Simulation summary

PBEsol+D3(BJ) predicts that Te$_2$As$_2$Se in R$\bar{3}$m, No. 166 (remark: doubtful: it includes the strain energy of another functional's geometry) has a ΔH$_f$ of -0.05 eV/atom.
PBEsol predicts that In$_2$Sr$_2$O$_5$ in C2/m, No. 12 has a ΔH$_f$ of -2.14 eV/atom.
HSE06 predicts that SnInSc$_4$C$_2$ in P$\bar{6}$m2, No. 187 (remark: doubtful: it includes the strain energy of another functional's geometry) has a ΔH$_f$ of -0.76 eV/atom.
HSE06 gives BaSr5Sn2Te8 in Amm2 a ΔH$_f$ of -1.52 eV/atom.
BEEF-vdW predicts that Ni$_2$Co$_2$GeSi$_3$ in Fmm2, No. 42 (remark: doubtful: it includes the strain energy of another functional's geometry) has a ΔH$_f$ of -0.31 eV/atom.
rMS-RPBEl gives ordered PdSe$_{0.25}$S$_{1.75}$ in P3m1, No. 156 (remark: doubtful: it includes the strain energy of another functional's geometry) a ΔH$_f$ of -0.07 eV/atom.
vdW-DF3-opt1 gives BiHgZn$_2$I$_3$ in Pm, No. 6 (remark: doubtful: it includes the strain energy of another functional's geometry) a ΔH$_f$ of -0.43 eV/atom.
LDA predicts that Ca4Cd2AsPSb2 in Cm has a ΔH$_f$ of -0.92 eV/atom.
PET-OMat-S (machine-learned potential) gives Cu2MoBr6 in R-3 (remark: doubtful: it includes the strain energy of another functional's geometry) a ΔH$_f$ of -0.54 eV/atom.
PBEsol gives Cd$_3$MgAsSe$_2$I in P1, No. 1 a ΔH$_f$ of -0.56 eV/atom.
LDA predicts that VMoNb$_2$S$_8$ in Pmm2, No. 25 (remark: doubtful: it includes the strain energy of another functional's geometry) has a ΔH$_f$ of -1.28 eV/atom.
MS2 gives Sr$_3$Al$_3$SiGeNbO$_{14}$ in P3, No. 143 (remark: doubtful: it includes the strain energy of another functional's geometry) a ΔH$_f$ of -2.90 eV/atom.